According to LDA, SnGeC₄Si₂ in I4̄ (remark: doubtful: it includes the strain energy of another functional's geometry) has a mixing energy relative to SnGe₅Si₂ and SnC₅Si₂ in the I4̄ structure of -173.4 meV atom⁻¹.